Calculated properties

At the r2SCAN with HSE06 band edges level, the point defect Crᵢ in rhombohedral AlF₃ (remark: a lower state may be missing; less sure for a partly filled d or f shell; the host's gap may be too narrow; the guest may have taken a host atom's site) shows a transition level above valence band (+1/-1) of 9.44 eV and a transition level below conduction band (+1/-1) of 1.08 eV.
At the transition-state theory on rev-vdW-DF2//r2SCAN+rVV10 level, MoCl5 adsorbed on amorphous Al₂O₃ with 7.2×10¹⁴ OH/cm² (1.11 nm² supercell, gas pressure 10 Pa) (remark: not checked against measurements; includes a rearrangement of the surface; one patch of a glass that a learned potential made; the reference surface relaxed to a lower form; the slab has a lower form) shows a log10 of the equilibrium fractional coverage by the intact molecule, ignoring reactions (250 °C) of 0.0.
At the r2SCAN level, the 13 non-hydroxyl O atoms (those within 4 Å of the defect) at interstitial H (charge +1; as a hydroxyl; nearest metals Ga at 2.4 Å, Zn at 2.6 Å, In at 2.6 Å, Ga at 3.1 Å and Ga at 3.5 Å) in amorphous In-Ga-Zn-O (In:Ga:Zn = 1:1:4) (remark: not checked against measurements; a learned potential made the glass; without the cell's charged background, about 0.2 eV higher per unit of positive charge) shows a mean initial-state O 1s binding-energy shift (relative to the same atoms without the defect) of 0.14 eV.
At the ωB97X-D3(BJ) level, gaseous Ir(OAc) (name: (acetato)iridium) (remark: a ground state's spin is unsure) shows a shortest Ir-O distance (center to ligand) of 2.053 Å, a longest Ir-O distance (center to ligand) of 2.268 Å and a O-Ir-O angle of 60 degrees.
According to LAK + Landauer transport, the asymmetric 41.0° grain boundary (1 -11 7)/(3 -3 1) (Σ57) in CsCl-type RuAl (remark: the same calculation in r2SCAN missed its lab check on pure metals' clean boundaries; a form of nearly equal energy has another resistance) has a specific resistance of 1.41 fΩ m², a mean electron reflection probability (incident from the (1 -11 7) grain) of 65.4 %, a mean electron reflection probability (incident from the (3 -3 1) grain) of 66.0 % and a Landauer conductance per area of 0.4649 ×10¹⁵ S/m².
At the r2SCAN+rVV10 level, pseudomorphic Ru on monolayer h-BN (3-monolayer film) shows a work function of 5.32 eV, a shortest distance from the first layer to substrate N of 2.33 Å, a Bader charge per atom of the first layer of 0.05 e, a magnitude of the top layer's Hirshfeld spin moment per atom of 0.00 μB and a top layer's d-band centre relative to the Fermi level of -1.88 eV.
According to optB88-vdW//r2SCAN+rVV10, SiCl4 adsorbed on amorphous SiO₂ with 4.1×10¹⁴ OH/cm² (slab cell with a surface area of 1.45 nm²) (remark: not checked against measurements; one patch of a glass that a learned potential made; the reference surface relaxed to a lower form; the slab has a lower form) has a molecular adsorption energy (negative if bound) of -0.79 eV.
According to r2SCAN+rVV10, the reaction Si-CH3 + H2O → Si-OH + CH4 of one molecule with one Si-CH3 bond in OSG (SiCOH) with two methyl groups per three Si atoms (modeled as Si₂₇C₁₈O₄₅H₅₄) (one reaction site chosen for a low transition state (1.83 Å bond, attacked Si with 3 O and 1 C nearest neighbors, leaving C with 3 H and 1 Si at 111°, 111° and 111° to the bond), evaluated in the pre-reaction complex) (remark: the glass is a bond-switching model) has a Bader charge of the attacked Si of 3.15 e, a Bader charge of the leaving C of -0.70 e, a Bader charge of the molecule's O of -1.26 e and a Bader charge of the transferred H of 0.63 e.